First-principles data

Calculations on a substitutional hafnium impurity at the niobium site in CrN4NbTi2 in P2/m (1 in 4) with r2SCAN+rVV10 (remark: doubtful: it includes the strain energy of another functional's geometry) yield a substitution energy of -1.63 eV.
With DFT-PBEsol, we obtain for a substitutional silver impurity at the palladium site in CaGe2Pd4 in P4_2/mnm (1 in 16) a substitution energy of 0.88 eV.
With mBEEF, we obtain for a substitutional bromine impurity at the iodine site (1-fold site) in AgI3Tl2 in R-3 (1 in 18) (remark: doubtful: it includes the strain energy of another functional's geometry) a substitution energy of -0.29 eV.
With hybrid DFT (HSE06), we obtain for a substitutional phosphorus impurity at the tellurium site (site 1 of 2) in S2Te3Y6Zn in C2/m (1 in 9) a substitution energy of -0.27 eV.
With hybrid DFT (HSE06), we obtain for a substitutional indium impurity at the antimony site in NPtSbSr2 in P4/mmm (1 in 6) a substitution energy of 1.48 eV.
With MACE-MPA-0 (machine-learned potential), we obtain for Hf substituting for Sn (3-fold site) in SnSTe in R3m (1 in 8) a substitution energy of -2.93 eV.
With SCAN+rVV10, we obtain for I substituting for Cl (site 2 of 2) in InClBr2 in P1 (1 in 8) (remark: doubtful: it includes the strain energy of another functional's geometry) a substitution energy of 0.82 eV.
With DFT (r2SCAN), we obtain for Bi substituting for P (next to 6 Nb) in Ta3Nb5As3P5 in P1 (1 in 10) a substitution energy of 3.85 eV.